Simulation summary

Within LAK on r2SCAN geometries, an O atom (neighbours In at 2.09 Å (which has 5 O), In at 2.12 Å (4 O), In at 2.18 Å (6 O), In at 2.53 Å (6 O); 2.87 Å from the defect) at interstitial H (charge -1; as H on metal; nearest metals In at 1.7 Å, Zn at 2.3 Å, Ga at 3.0 Å, In at 3.4 Å and In at 3.4 Å) in In-Ga-Zn oxide (amorphous, 2:1:1 metal atomic ratio) (remark: such values missed their lab check; a learned potential made the glass; usually not the lowest form at this charge) is found to have a quadrupole coupling C_Q of ¹⁷O of 3.23 MHz and a field-gradient asymmetry η of 0.33. Within LAK on r2SCAN geometries, an O atom (bonded to 2 Ga and 1 Zn; 3.12 Å from the defect) at an O vacancy holding one H (charge -1; as H on metal; the missing O was bonded to 2 Ga and 1 Zn; nearest metals Ga at 1.6 Å, Zn at 1.7 Å, Ga at 2.1 Å, Ga at 3.1 Å and Zn at 3.5 Å) in a-InGaZnO4 cooled at a rate of 3 × 10¹² K/s (remark: such values missed their lab check; a learned potential made the glass; it may ionize in a larger cell; metals trap two of the electrons, and in HSE06 such forms are almost never as stable as charge +1) is found to have a quadrupole coupling C_Q of ¹⁷O of 5.09 MHz. An O atom (bonded to 4 In; 2.73 Å from the defect) at interstitial H (charge +1; as a hydroxyl; nearest metals Zn at 2.3 Å, In at 2.6 Å, In at 2.6 Å, Zn at 2.6 Å and In at 2.9 Å) in amorphous indium-zinc oxide (2:1 In:Zn) was studied in HSE06 on r2SCAN geometries (remark: such values missed their lab check; a learned potential made the glass), where its quadrupole coupling C_Q of ¹⁷O equals 1.94 MHz. Within r2SCAN, an O atom (bonded to 1 In and 2 Ga at 1.81 to 2.20 Å) in In-Ga-Zn oxide (amorphous, 1:2:1 metal atomic ratio) (defect-free, quenched sample 4) (remark: such values missed their lab check; a learned potential made the glass) is found to have a quadrupole coupling C_Q of ¹⁷O of -3.81 MHz and a field-gradient asymmetry η of 0.79. An O atom (bonded to 2 Ga and 1 Zn at 1.81 to 1.99 Å) in In-Ga-Zn oxide (amorphous, 1:3:6 metal atomic ratio) (defect-free, quenched sample 4) was studied in HSE06 on r2SCAN geometries (remark: such values missed their lab check; a learned potential made the glass), where its quadrupole coupling C_Q of ¹⁷O equals 5.33 MHz. Within LAK on r2SCAN geometries, an O atom (bonded to 1 In and 2 Ga; 3.24 Å from the defect) at interstitial H (charge +1; as a hydroxyl; nearest metals Ga at 2.4 Å, Ga at 2.5 Å, In at 2.5 Å, Ga at 2.8 Å and Ga at 2.9 Å) in amorphous indium-gallium oxide (1:5 In:Ga) (remark: such values missed their lab check; a learned potential made the glass) is found to have a quadrupole coupling C_Q of ¹⁷O of 4.66 MHz. Within LAK on r2SCAN geometries, an O atom (bonded to 3 In and 1 Zn; 3.01 Å from the defect) at an O vacancy (charge 0; the missing O was bonded to 3 In and 1 Zn; nearest metals Zn at 1.9 Å, In at 2.1 Å, In at 2.2 Å, In at 2.7 Å and Zn at 3.3 Å) in amorphous indium-zinc oxide (1:1 In:Zn) (remark: such values missed their lab check; a learned potential made the glass; the structure isn't a minimum in HSE06; it may ionize in a larger cell) is found to have a quadrupole coupling C_Q of ¹⁷O of -1.99 MHz. Within LAK on r2SCAN geometries, an O atom (bonded to 1 In, 1 Ga and 2 Zn; 3.87 Å from the defect) at interstitial H (charge -1; as H on metal; nearest metals Zn at 1.7 Å, In at 1.9 Å, Zn at 2.7 Å, Ga at 2.9 Å and Zn at 3.4 Å) in amorphous In-Ga-Zn oxide (In:Ga:Zn = 1:1:2) (remark: such values missed their lab check; a learned potential made the glass; usually not the lowest form at this charge; includes a lasting rearrangement of the glass) is found to have a quadrupole coupling C_Q of ¹⁷O of -2.49 MHz. An O atom (bonded to 3 In and 1 Zn; 2.64 Å from the defect) at interstitial H (charge -1; as H on metal; nearest metals Zn at 1.6 Å, In at 2.1 Å, Ga at 2.7 Å, In at 2.8 Å and In at 3.3 Å) in In-Ga-Zn oxide (amorphous, 2:2:1 metal atomic ratio) was studied in r2SCAN (remark: such values missed their lab check; a learned potential made the glass; usually not the lowest form at this charge; includes a lasting rearrangement of the glass), where its quadrupole coupling C_Q of ¹⁷O equals -2.52 MHz and its field-gradient asymmetry η equals 0.47. An O atom (bonded to 2 In and 1 Ga; 2.93 Å from the defect) at an O vacancy holding two H (charge 0; as two H on metals; the missing O was bonded to 1 In and 2 Ga; nearest metals Ga at 1.9 Å, Ga at 2.0 Å, In at 2.2 Å, In at 3.5 Å and Ga at 3.7 Å) in amorphous indium-gallium oxide (1:1 In:Ga) was studied in LAK on r2SCAN geometries (remark: such values missed their lab check; a learned potential made the glass), where its quadrupole coupling C_Q of ¹⁷O equals 4.90 MHz.